Computed values

We ran DFT (r2SCAN) on diffusion of the Mo vacancy along the coincidence interface of tetragonal MoSi2(110) with β-Si3N4(0001) (lattices matched 3:1 by surface cells, in-plane rotation 29.9°, Si3N4 lattice strained to fit by 3.1% and 2.8%) (remark: this method missed its lab check; an idealized interface) and found that its segregation energy of the defect from the MoSi2 lattice interior (negative = trapped at the boundary) is -2.14 eV.
When diffusion of the Si vacancy along the coincidence interface of tetragonal MoSi2(110) with N-terminated WC-type TaN(0001) (lattices matched 4:9 by surface cells, in-plane rotation 0.1°, TaN lattice strained to fit by 2.8% and 2.5%) is calculated with RPBE (remark: the same calculation in r2SCAN missed its lab check; an idealized interface), the segregation energy of the defect from the MoSi2 lattice interior (negative = trapped at the boundary) is -1.60 eV.